Simulation summary

BaRh$_2$P$_2$ [I4/mmm, tetragonal], neutral Rh$_{\mathrm{P}}$, 25-atom supercell, elemental reference states by MACE-MPA-0 (machine-learned potential) → formation energy 1.97 eV
NbRh$_5$Si [P4/mmm, tetragonal], neutral Si$_{\mathrm{Rh}}$ (11-fold site), 28-atom supercell, elemental reference states by HSE06 hybrid DFT (remark: doubtful: it includes the strain energy of another functional's geometry) → formation energy -0.38 eV
CsTlIn$_2$I$_4$ [P2/m, monoclinic], neutral V$_{\mathrm{In}}$ (site 1 of 2), 32-atom supercell, elemental reference states by r2SCAN meta-GGA → formation energy 0.99 eV
In$_2$Al$_2$P$_3$As [Fmm2, orthorhombic], neutral In$_{\mathrm{i}}$, 32-atom supercell, elemental reference states by HSE06 hybrid DFT (remark: doubtful: it includes the strain energy of another functional's geometry) → formation energy 4.83 eV
Ga$_3$Al$_5$As$_8$ [Pmm2, orthorhombic], neutral V$_{\mathrm{As}}$ (site 5 of 6), 64-atom supercell, elemental reference states by r²SCAN+D3(BJ) (remark: doubtful: it includes the strain energy of another functional's geometry) → formation energy 4.36 eV
Zr3GeSi [C2/m], neutral Zr vacancy (next to 2 Ge and 4 Si), 30-atom cell, from the pure elements by DFT-LDA (remark: doubtful: it includes the strain energy of another functional's geometry) → formation energy 4.24 eV
Zn$_3$Ga$_3$Al [R-3, rhombohedral], neutral He$_{\mathrm{i}}$, 28-atom supercell, elemental reference states by optPBE-vdW (remark: doubtful: it includes the strain energy of another functional's geometry) → formation energy 2.25 eV
LuPtSn [P31m, trigonal], neutral V$_{\mathrm{Lu}}$, 27-atom supercell, elemental reference states by HSE06 hybrid DFT (remark: doubtful: it includes the strain energy of another functional's geometry) → formation energy 3.80 eV